DFT results

* AlAs, O at an interstitial site, in the lowest-energy configuration along its migration path: r2SCAN (remark: a rival form or path lies close; not checked against measurements) lowest principal value of the elastic dipole (positive if it expands the crystal) (charge 0) 2.2 eV, middle principal value of the elastic dipole (positive if it expands the crystal) (charge 0) 2.7 eV, highest principal value of the elastic dipole (positive if it expands the crystal) (charge 0) 13.2 eV
* anatase (TiO2), complex formed by a F dopant on an O site and an Al dopant on a Ti site, minimum-energy configuration at every charge state: HSE06 (remark: not checked against measurements) change in formation energy at a hydrostatic volume change of -1.5% (charge 0) -46 meV, change in formation energy at a hydrostatic volume change of +1.5% (charge 0) 38 meV, change in formation energy at -2% biaxial strain in the (001) plane (charge 0) -58 meV, change in formation energy at +2% biaxial strain in the (001) plane (charge 0) 1 meV, change in formation energy at -1% strain under uniaxial stress along [100] in the most favourable orientation (charge 0) -14 meV, change in formation energy at +1% strain under uniaxial stress along [100] in the most favourable orientation (charge 0) 1 meV
* the aqueous cleavage of the Si-Ge bond of Si(GeH3)F2-GeH3 (a cluster model of SiGe) by HF, 3 further explicit waters, etchant at 1 mol/L, associative path: ωB97M-V/SMD//B3LYP-D4 (remark: this method missed its lab check; ωB97M-V's barriers for Ge and SiGe are far above those from measured etch rates) gas-phase electronic part of the Gibbs energy barrier at 25 °C 71.5 kJ/mol, continuum solvation part of the Gibbs energy barrier at 25 °C -59.9 kJ/mol, zero-point part of the Gibbs energy barrier at 25 °C 1.5 kJ/mol, thermal enthalpy part of the Gibbs energy barrier at 25 °C 1.2 kJ/mol, entropic (-TΔS) part of the Gibbs energy barrier at 25 °C 47.8 kJ/mol
* amorphous gallium zinc oxide (1:2 Ga:Zn) with one O replaced by F, on a host O site, original nearest neighbours Ga (1.86 Å), Ga (1.87 Å) and Zn (2.00 Å): r2SCAN (remark: a learned potential made the glass; not checked against measurements; one site in one model; in a larger cell the conduction band may take its electrons; includes a lasting rearrangement of the glass) transition level below conduction band (+1/-1) -0.58 eV
* β-Si3N4, complex formed by a vacant N site and a B dopant on a Si site, charge +1, spin 1/2, on the N site with 3 Si at a mean 1.73 Å, about Cs symmetry, nucleus: Si with 3 N at 1.69 to 1.70 Å, with the most spin, mean of 2 alike: r²SCAN on HSE06 geometries (remark: this charge is never the stable one; the isotropic part lacks core polarization) isotropic ²⁹Si hyperfine coupling a -244 MHz, axial ²⁹Si hyperfine coupling b (A∥ = a + 2b) -24.9 MHz
* first transition state in the aqueous cleavage of the Si-N bond of Si(NH2)3-NHSiF3 (a cluster model of silicon nitride) by acid hydrolysis with H3O⁺, 3 further explicit waters, etchant at 1 mol/L, associative path; at this point: Si-O forms: ωB97M-V/SMD//B3LYP-D4 (remark: the vibrations don't confirm a saddle) Si-N Wiberg bond order (bond to the leaving group) 0.76, intrinsic atomic orbital charge on the central Si 1.77 e, intrinsic atomic orbital charge on the leaving N -1.23 e, Si-O Wiberg bond order (forming bond) 0.09
* the reaction SiH2Cl* → SiH2* + Cl* on Ni/Si-terminated NiSi(010) (axes b < a < c): optB88-vdW//rev-vdW-DF2 (remark: not checked against measurements) reaction energy (each species adsorbed separately) -0.66 eV
* anatase TiO2 with 4 interstitial H and 1 Ti vacancy in 8 formula units, lowest in energy of the arrangements tried, cell shape and volume relaxed, space group P1: r²SCAN+rVV10 (remark: not checked against measurements) shortest lattice constant 3.737 Å, middle lattice constant 3.818 Å, longest lattice constant 9.635 Å, volume per formula unit 34.36 Å³, largest displacement from an ideal site 0.84 Å
* AlEt3 adsorbed on Ge(100)-(2×1), with one H on each dimer atom, molecular adsorption, coverage 0.78 nm⁻²: r²SCAN+rVV10 net Bader charge on the adsorbate -0.02 e, vacuum level shift on adsorption 0.22 eV
* SiMe3F adsorbed on bare C54-TiSi2(001), molecular adsorption, coverage 0.64 nm⁻²: r²SCAN+rVV10 (remark: not checked against measurements; the thin slab distorts; the surface is metastable, as it has a lower form; at best metastable, as a reacted form is lower in r2SCAN+rVV10) adsorption energy (negative if bound) -0.95 eV
* amorphous In-Ga-Zn-O (In:Ga:Zn = 10:1:1), In atom (bonded to 6 O at 2.05 to 2.27 Å), quenched structure 2, no defects: r²SCAN with semicore states (remark: such values missed their lab check, which had only other elements; a learned potential made the glass) quadrupole coupling C_Q of ¹¹⁵In 111 MHz
* Ga dangling bond (backed by three As) with added OH near the interface of Al2O3 on In0.5Ga0.5As(110), d = 0.8 Å from interface 2 into In0.5Ga0.5As, lower In0.5Ga0.5As(110)/Al2O3 interface: HSE06 (remark: one site in one model; the site was built around H, so may be tight; a lower structure may be missing; the passivant also bonds to other atoms; includes a wider rearrangement of the stack; not checked against measurements) passivation reaction energy (negative if exothermic) exchanging atoms with O2 molecules and H2 molecules (Fermi level at mid-gap of In0.5Ga0.5As) -3.88 eV, passivation reaction energy (negative if exothermic) from H2O, releasing 1/2 H2 (Fermi level at mid-gap of In0.5Ga0.5As) -1.26 eV
* AlN, Al antisite on the N site, charge +3, spin 1/2, about C1 symmetry, nucleus: Al with 4 N at 1.87 to 1.91 Å, 4.68 Å from the atom with the most spin: HSE06 (remark: this charge is never the stable one) quadrupole coupling eQVzz/h of ²⁷Al -3.69 MHz, field-gradient asymmetry η 0.83, net spin on the atom (in its Voronoi cell) 0.010 electrons, net s spin on the atom (in its PAW sphere) 0.003 electrons, net p spin on the atom (in its PAW sphere) 0.004 electrons, net d spin on the atom (in its PAW sphere) 0.001 electrons
* amorphous In-Ga-Zn oxide (In:Ga:Zn = 2:3:1), O vacancy holding one H (charge 0; as H on metal; the missing O was bonded to 1 In and 2 Ga; nearest metals In at 1.8 Å, Ga at 1.9 Å, Ga at 2.4 Å, Zn at 2.8 Å and In at 3.0 Å): r2SCAN (remark: not checked against measurements; a learned potential made the glass; this form is never the stable one in HSE06) standard deviation of the whole ESR pattern from In, Ga and H hyperfine splittings 124.7 mT, standard deviation of the whole ESR pattern from In, Ga and H hyperfine splittings (without the nucleus that adds most) 65.8 mT, participation ratio of the spin (as a share of a cell of about 170 atoms) 0.053
* cubic ZnO (110) slab model (rock salt, Fm-3m, 7 cation layers, no substrate), bare surfaces: r²SCAN+rVV10 (remark: not checked against measurements; it may have no barrier to the lower form; only metastable) surface stress along the cell's 3.01 Å edge (positive if tensile) -2.39 N/m, surface stress perpendicular to the cell's 3.01 Å edge (positive if tensile) 6.94 N/m, magnitude of the shear surface stress along the cell's 3.01 Å edge 0.01 N/m
* 4H-SiC (P63mc), Ni on Si's site, 4H polytype, hexagonal (h) Si site, charge -1, 3 unpaired electrons, no free-carrier scattering, 1e20 defects/cm³: r²SCAN + T-matrix and Boltzmann transport (remark: this method missed its lab check on dopants that give free carriers; the defect's scattering is probably a little low; leaves out scattering by the defect's spin or reorientation) mean phonon-defect scattering rate (2 THz) 0.16 ns⁻¹, mean phonon-defect scattering rate (3 THz) 1.1 ns⁻¹, mean phonon-defect scattering rate (4 THz) 6.4 ns⁻¹, mean phonon-defect scattering rate (6 THz) 300 ns⁻¹, mean phonon-defect scattering rate (8 THz) 87 ns⁻¹, mean phonon-defect scattering rate (12 THz) 84 ns⁻¹
* oxygen interstitial defect in a-Ga-Zn-O, Ga/Zn = 5/1, at a site where it rests at charge 0 as a peroxide ion, with O bonded to Ga at 1.84 Å, and O bonded to Ga at 1.87 Å, Ga at 1.93 Å: HSE06 (remark: a learned potential made the glass; not checked against measurements, and a related check on crystals missed; one site in one model) transition level above valence band (0/-2) 1.74 eV
* [Fe(C4H4O6)(H2O)3] (solvent: water), octahedral, quintet, ligand bound by 1 alcohol OH and 2 carboxyl O, protonated at alcohol O and coordinated alcohol O; ligand, in any protonation state: L-tartrate: ωB97M-V/SMD//B3LYP-D4 with no outer waters intrinsic atomic orbital charge on Fe 1.42 e, intrinsic atomic orbital charge on the L-tartrate ligand -1.68 e, mean intrinsic atomic orbital charge per water ligand 0.09 e, intrinsic atomic orbital charge on the most positive H 0.434 e, spin population on Fe 3.78
* the (332)[1-10] symmetric tilt grain boundary in C11b WSi2: PBEsol (remark: not checked against measurements) grain boundary energy 1.902 J/m²
* amorphous HfO2 film on amorphous InGaZn4O7, O vacancy with added F (charge +1; 0.3 Å into the amorphous InGaZn4O7 from the interface; nearest its centre are F at 0.0 Å, Ga at 1.9 Å and Hf at 2.1 Å) in a stack: PBEsol on HSE06 geometries (remark: atoms' shifts narrowly missed their lab check; one small model of the interface) initial-state Ga 2p binding-energy shift caused by the defect (one atom 1.9 Å from the defect's centre) 0.52 eV, initial-state Hf 4f binding-energy shift caused by the defect (one atom 2.1 Å from the defect's centre) 0.39 eV, initial-state Zn 2p binding-energy shift caused by the defect (one atom 2.6 Å from the defect's centre) 0.11 eV, initial-state O 1s binding-energy shift caused by the defect (one atom 2.7 Å from the defect's centre) 0.47 eV, initial-state O 1s binding-energy shift caused by the defect (mean over 2 atoms 2.8 Å from the defect's centre, the lower in value of 2 sorts there) 0.17 eV, initial-state O 1s binding-energy shift caused by the defect (one atom 2.8 Å from the defect's centre, the higher in value of 2 sorts there) 0.27 eV
* reaction NH3* + Cl* → NH2* + HCl* on Mo/Si-terminated tetragonal MoSi2(110): harmonic transition-state theory on r²SCAN+rVV10//rev-vdW-DF2 (remark: the same calculation in rev-vdW-DF2 missed its lab check on barriers) log10 of the forward rate constant in s⁻¹ (200 °C, per site at unit coverages) -3.3, log10 of the forward rate constant in s⁻¹ (300 °C, per site at unit coverages) -0.7, log10 of the forward rate constant in s⁻¹ (400 °C, per site at unit coverages) 1.2, log10 of the backward rate constant in s⁻¹ (300 °C, per site at unit coverages) 10.2
* AlH2Cp adsorbed on Al/Ir-terminated IrAl(110): rev-vdW-DF2 (remark: this method missed its lab check on binding energies; a bond is so stretched that an adsorbate may be little more than its pieces) harmonic free energy of adsorption at 10 Pa (200 °C) -2.54 eV, harmonic free energy of adsorption at 10 Pa (300 °C) -2.22 eV, harmonic free energy of adsorption at 10 Pa (400 °C) -1.91 eV
* bare Ir(111) slab, surface Ir atom (bonded to 9 Ir, and to C of the adsorbate; 0.1 Å above the adsorbate-free surface's top heavy atom) beside the adsorbed product of the step SiMe3* → SiMe2* + Me* (earlier: SiMe3(NMe2) dissociates at its bond to NMe2), at a coverage of 0.98/nm²: RPBE ΔSCF on r²SCAN+rVV10 geometries (remark: its lab check passed, but had no case like this; the product may have lower forms) core-level Ir 4f7/2 binding energy (from the Fermi level, calibrated to one measured line) 60.52 eV, core-level Ir 4f7/2 binding-energy shift (relative to the substrate's own line) -0.29 eV
* Mo(110) with a terrace Cl density of 5.4 per nm², etch step *MoO2Cl + *Cl → MoO2Cl2(g) (the Mo is an adatom, and takes Cl from the terrace), 1.12 nm² surface cell: r²SCAN+rVV10 (remark: not checked against measurements) desorption energy of the gaseous product 5.00 eV